Computed values

## Nb3SeS in Cmcm
rev-vdW-DF2 results
remark: doubtful
energy of mixing from Nb3Se2 and Nb3S2 in the I4/mmm structure: 3.103 meV/atom